crystal & space group & case & method & lowest optical phonon at the zone centre (negative if imaginary) [cm⁻¹] \\
\hline
tetragonal RbNaCdSnS4 & #82 & - & r²SCAN & 64.20 \\
orthorhombic Ga3BP3Sb & #38 & - & HSE & 38.59 \\
SiSe2 & Ibam & at 6 GPa & r²SCAN+D3(BJ) & 93.16 \\
monoclinic WRuN & #12 & - & GGA-PBEsol & 122.5 \\
rhombohedral HgZn3OTe3 & #160 & - & GGA-PBEsol & -164.7 \\
cubic MnPdNi4 & #216 & - & MACE-MPA-0 (machine-learned potential) & 71.46 \\
rhombohedral MgAcGeBr & #166 & at 1 GPa & rVV10 & 37.14 \\
HfNiCuSi2 & I-4m2 & - & GGA-PBEsol & 135.3 \\
LuAlO3 & P21/m & - & MACE-MPA-0 (machine-learned potential) & 76.30 \\
rhombohedral CaIn2SnO6 & #146 & at 3 GPa & PET-OMat-S (machine-learned potential) & 127.8 \\
Ni5Al & Cmmm & -4.5% uniaxial strain along [001], other dimensions held & EAM (force field) & 193.8 \\
hexagonal Ga4Se3S & #186 & +2.4% biaxial strain in the (0001) plane & rVV10 & 12.93 \\